DFT results

low-density a-InGaZnO4 model with ρ = 5.24 g·cm⁻³, In atom (bonded to 5 O; 3.34 Å from the defect) at interstitial H (charge -1; as H on metal; nearest metals Ga at 1.6 Å, Zn at 1.7 Å, In at 3.3 Å, Ga at 3.4 Å and In at 3.4 Å) / r2SCAN meta-GGA (remark: not checked against measurements; a learned potential made the glass; usually not the lowest form at this charge; without the cell's charged background, about 0.2 eV higher per unit of positive charge; with the core hole its sign may differ) / In 1s binding energy shift in the initial-state approximation, relative to the In mean in the pristine film 0.10 eV / change in the atom's initial-state In 1s binding energy on introducing the defect 0.07 eV